Simulation summary

- Ca2Cu (space group Pnma, orthorhombic), +2.4% uniaxial deformation along [100]: DFT (PBEsol) (remark: doubtful) uniaxial stress, positive in tension 0.573 GPa